Task: estimate the optB88-vdW//rev-vdW-DF2 result for the reaction Rh(EtCp)(chd)* → Rh(chd)* + (EtCp)* on Rh(111) precovered with 1.3 (EtCp) per nm² (1.57 nm² cell, chd: 1,3-cyclohexadiene) (remark: the same calculation in rev-vdW-DF2 missed its lab check on clean surfaces' barriers; the path may rise further; any barrier to entering the layer is left out; only an estimate, as no saddle converged).
Answer: energy of the transition state relative to the gas-phase reactant -0.77 eV